Computed values

Within HSE06 hybrid DFT, a neutral Ba vacancy in monoclinic Ba₂SrPd₉ (#12) (36-atom cell, from the pure elements) (remark: doubtful: it includes the strain energy of another functional's geometry) is found to have a formation energy of 3.1 eV.
rhombohedral zinc metastannate (#167) was studied in HSE06 hybrid DFT, where its density equals 6.734 g cm⁻³, its average nearest-neighbor distance ⟨dNN⟩ equals 1.954 angstrom, its unit-cell parameter a equals 5.309 angstrom, its lattice constant c equals 14.07 angstrom and its avg. distance from Zn to its 3 NNs equals 1.927 angstrom.
Within r2SCAN meta-GGA, neutral antisite Eu on the Mg sublattice in tetragonal EuMg₂H₆ (#123) (36-atom cell) is found to have a computed E_gap (HOMO-LUMO) of 0.086 eV.
Within DFT-LDA, a two-dimensional crystal of monoclinic Sb₂SeTe₂ (#12) (1 layer) is found to have an electron affinity (EA) of 4.5 eV.
a trigonal SrCa₂O₃(101̄0) slab (#164) (9.0 Å film) was studied in r2SCAN meta-GGA, where its computed energy gap equals 0.7 eV.
F substituting for O in RbAgO2 (Pmmm) (1 in 16) was studied in DFT-LDA, where its net spin magnetic moment per cell equals 1 μ_B and its maximum site-projected spin moment equals 0.177 μ_B.
monoclinic Tl₃AsSe₂S (#8) was studied in DFT (PBEsol), where its hole effective mass (harmonic mean over directions) equals 0.292 m0, its frequency of the highest optical mode at Γ in the computed cell equals 335.2 1/cm and its mixing enthalpy with respect to R3m Tl₃AsSe₃ and R3m Tl₃AsS₃ equals 1.768 meV atom⁻¹.
monoclinic Zn₂Hg₃S₂Te₃ (#8) was studied in PET-OMat-S+D3(BJ) (machine-learned potential), where its volume equals 28 Å^3/atom.
Within r2SCAN meta-GGA, neutral antisite Cu on the Y sublattice in tetragonal YCu₄P₂ (#136) (28-atom cell) is found to have a DOS within ~0.4 eV of EF of 0.228 states/eV per atom.
Within PET-MAD-S 1.6 (machine-learned potential), tetragonal ordered Sr₄As₀.₅P₂.₅ (#82) is found to have a VRH shear modulus G of 22.86 GPa, a Hill-averaged Young's modulus of 58.40 GPa, an elastic modulus C11 of 90.11 GPa, an elastic modulus C12 of 20.14 GPa, an elastic modulus C13 of 19.96 GPa and an elastic modulus C33 of 93.43 GPa.
A neutral Te-on-Ag antisite (site 1 of 2) in AgSbTe2 (P-3m1) (36-atom cell) was studied in r2SCAN meta-GGA, where its average displacement of first-nearest-neighbor atoms away from the defect site equals 0.069 angstrom and its largest displacement of a host atom equals 0.144 angstrom.
monoclinic MnBe₅Te₆ (#8) was studied in DFT-LDA, where its magnetic moment per atom equals 0.4 μ_B/atom.
rhombohedral CrRu₂Sn (#166) was studied in PBEsol+DMFT, where its largest local d moment surviving at long times in the paramagnet equals 2.747 μ_B and its maximum equal-time d-shell moment equals 3.123 μ_B.
Within r2SCAN meta-GGA, a Cr dopant on a Ni site in trigonal Ni₂In₃ (#164) (1 in 12) is found to have a unit-cell parameter a of 4.403 angstrom, a lattice constant c of 5.335 angstrom, a mean dopant-site bond length (CN = 11) of 2.809 angstrom and a change in average atomic volume of 1.795 %.
Fe2PtNi (I4/mmm) was studied in BEEF-vdW (remark: doubtful: it includes the strain energy of another functional's geometry), where its E_f equals -0.2 eV per atom.
monoclinic La₂FeMoCu₂Al₁₀ (#5) was studied in SevenNet-l3i5 (machine-learned potential), where its E_f equals -0.4 eV per atom.
Within HSE06 hybrid DFT, the (101) surface of MgV2Ir3 (P4/mmm) (8.2 Å film) is found to have a DOS within ~0.2 eV of EF of 0.445 states/eV per atom.
Within HSE06 hybrid DFT, a trigonal Rb₂NaIrBr₆(101̄0) slab (#164) (19.1 Å film) is found to have a computed energy gap of 3.3 eV.
Within MS-PBEl, a neutral Rh vacancy in Mg4RhNi (P4/mmm) (24-atom cell) is found to have a DOS within ~0.4 eV of EF of 0.445 states/eV per atom.
A neutral Mg vacancy in tetragonal MgScCo₄B₄ (#123) (40-atom cell, from the pure elements) was studied in PET-OMat-S (machine-learned potential), where its formation energy equals 2.6 eV.
Within vdW-DF-cx, Ge substituting for Mg in Mg3N2 (Ia-3) (1 in 24) (remark: doubtful: it includes the strain energy of another functional's geometry) is found to have a substitution energy E_sub of 3.0 eV.
an orthorhombic BaH₂TeO₂F₄(100) slab (#31) (16.4 Å film) was studied in rMS-RPBEl, where its ionisation energy equals 6.8 eV.
Within N12, the (010) surface of La2GaAl5 (Amm2) (16.5 Å film) (remark: doubtful: it includes the strain energy of another functional's geometry) is found to have a specific surface energy of 1.4 J m-2.
Within DFT (PBEsol), an Au dopant on a Ga site in wurtzite gallium nitride (#186) (1 in 18) is found to have a net spin magnetic moment per cell of 2 μ_B and a maximum site-projected spin moment of 0.475 μ_B.